First-principles data

* cubic Ni3Ga7 in Im-3m, #229: DFT-r2SCAN magnetization M 0.00 μB per atom
* rhombohedral LuYFe3Co in R-3m, #166: DFT-r2SCAN magnetization M 1.15 μB per atom
* RbPtCrF6 in F-43m: r2SCAN+U magnetization M 0.56 μB per atom
* orthorhombic NaIrO3 in Cmcm, #63: r2SCAN+rVV10 (remark: the magnetic order is undecided) magnetization M 0.03 μB per atom